DFT-r2SCAN gives the (101) face of Al2CS (space group I-42d, #122) (remark: may be polar) a specific surface energy of 1.83 J/m^2.

DFT-r2SCAN predicts that the (31-1) face of TiHf3N2 (space group C2/m, #12) has a work function Φ of 3.65 eV.

r2SCAN+rVV10 predicts that Pd2AuBi (space group Fm-3m) has a total magnetic moment per atom of 0.00 μB per atom.

DFT-HSE06 gives Ge2TeSe (space group Pmc21) a calculated direct gap E_g^dir of 1.19 eV.

DFT-r2SCAN predicts that Al3CuTi2 (space group R-3m, #166) has a density of 4.40 g/cm^3, an energy relative to the most stable decomposition products of -6 meV/atom, a cohesive energy of the solid of 4.45 eV per atom and a DOS(E_F) of 0.40 per eV per atom.

DFT-r2SCAN predicts that CuPt17La27 (space group P1, #1) has a total magnetic moment per atom of 0.00 μB per atom.

Measurements on Ga2ZnTe4 (I-4) find a density of 5.67 g/cm³ (defect chalcopyrite, structure uncertain). DFT-r2SCAN gives defect chalcopyrite Ga2ZnTe4 (space group I-4, #82) a density of 5.51 g/cm^3 and a cohesive energy of the solid of 2.79 eV per atom.

r2SCAN+D4 gives TiGeTe4 (space group Cmc21) a bulk modulus K of 27 GPa.